Computed values

According to revTPSS, MgCd₅Ir₄Ag₂ [I4/mmm, #139] (remark: doubtful: it includes the strain energy of another functional's geometry) has an energy of mixing ΔE_mix (reference states: Mg₃Ir₂Ag and Cd₃Ir₂Ag, both in space group P4/mmm) of -8.878 meV atom⁻¹.